Computed values

## Zr2TiVC4 (R3m)
DFT-PBEsol results
elastic tensor component C$_{33}$: 482.5 GPa
elastic tensor component C$_{44}$: 194.7 GPa
Poisson's ratio (Hill): 0.217
polycrystalline longitudinal sound velocity: 8.950 km/s
transverse wave speed c$_{T}$ in a polycrystalline solid: 5.378 km/s
Debye temperature from elastic constants: 796.7 K

## (110) WVGeSi$_{3}$ surface (P4mm), 11.3 Å thin film
r²SCAN+SOC results
DOS within ~0.2 eV of E$_{F}$: 0.565 states/eV per atom

## In5AsSb4 (I-4), Te substituting for Sb, 1 in 12
DFT-HSE06 results
calculated HOMO-LUMO gap: 0.000 eV

## Sn$_{2}$Ge$_{2}$AsO$_{7}$ (Cm), two widely spaced dopants
MS1 results
remark: doubtful: it includes the strain energy of another functional's geometry
E$_{int}$ of the pair (< 0 for attraction): -1.567 eV

## La2ScPt2 (P4/mbm)
DFT-HSE06 results
DOS within ~0.4 eV of E$_{F}$: 0.826 states/eV per atom

## GdNaSe$_{2}$ (R-3m)
MACE-MPA-0 (machine-learned potential) results
ΔE$_{f}$: -1.73 eV atom⁻¹

## Ca2ZnGa4Al3 (P-4m2), neutral Ga interstitial, 30-atom cell
BEEF-vdW results
DOS within ~0.4 eV of E$_{F}$: 0.279 states/eV per atom

## potassium dichromate (C2/c), point defect W$_{Cr}$, 1 out of 8
DFT-HSE06 results
calculated width of the largest electronic gap close to E$_{F}$: 4.403 eV
calculated HOMO-LUMO gap: 4.403 eV

## Al$_{7}$InAs$_{8}$ (Pmm2), point defect V$_{As}$ (q = 0) (site 5 of 6), 32 atoms/cell
DFT-PBEsol results
remark: doubtful: the moment doesn't fit the electron count, so bands are partly filled on this k-mesh
net spin magnetic moment per cell: 0.723 μB
maximum local spin moment: 0.078 μB

## Sc2PdPt3Zn3 (Cm)
DFT-PBEsol results
mean atomic volume: 15.2 A^3/atom

## Sn$_{3}$Pb$_{3}$TeSe$_{5}$ (Cm)
DFT-PBEsol results
mixing enthalpy with respect to P-3m1 PbSnTe$_{2}$ and P-3m1 PbSnSe$_{2}$: 4.943 meV per atom

## Mn$_{23}$C$_{6}$ (Fm-3m), point defect Ge$_{C}$, 1 out of 6
DFT-PBEsol results
remark: doubtful
unit cell dimension a: 10.41 Å
⟨d⟩ from the doped site to its 8 NNs: 2.272 Å
atomic volume change ΔΩ/Ω$_{0}$: 4.894 %

## ZnMg$_{3}$Ge$_{2}$O$_{8}$ (R-3m), point defect In$_{Ge}$, 1 out of 4
DFT (LDA) results
net spin magnetic moment per cell: 1 μB
maximum local spin moment: 0.185 μB

## γ-MoC (P-6m2), Sn substituting for Mo, 1 in 18
DFT-r2SCAN results
DOS within ~0.4 eV of E$_{F}$: 0.277 states/eV per atom

## Sn$_{2}$AuNi (Pmmn)
SCAN+rVV10 results
remark: doubtful: it includes the strain energy of another functional's geometry
ΔE$_{f}$: -0.18 eV atom⁻¹

## titanium disilicide (P3$_{2}$12), point defect As$_{Ti}$, 1 out of 9
r²SCAN+rVV10 results
DOS within ~0.4 eV of E$_{F}$: 0.384 states/eV per atom